First-principles data

1. amorphous InGaZnO₄ quenched at 270 K/ps, O atom (neighbours Ga at 1.78 Å (which has 4 O), Zn at 1.93 Å (4 O), In at 2.21 Å (5 O); 4.03 Å from the defect) at an O vacancy holding one H (charge 0; as H on metal; the missing O was bonded to 1 In, 1 Ga and 2 Zn; nearest metals Ga at 1.8 Å, Zn at 2.1 Å, In at 2.4 Å, Zn at 2.6 Å and Ga at 2.6 Å): r2SCAN (remark: a learned potential made the glass; this form is never the stable one in HSE06) s-projected atomic spin population (PAW sphere) 0.003 electrons, p-orbital spin population in the atom's PAW sphere 0.055 electrons